crystal & case & functional & remark & core-level C 1s binding-energy shift (relative to C bonded to 2 H, C and In in gaseous InEt3) [eV] \\
\hline
silanol-terminated SiO$_2$ (α-cristobalite, (101) face) with 4.9 single ≡Si–OH sites per nm² & C atom (bonded to 2 H, C and In; one of 3 alike) of intact adsorbed InEt3, coverage 0.61 × 10¹⁴ cm⁻² & PBEsol ΔSCF on r2SCAN+rVV10 geometries & not checked against measurements & -0.58 \\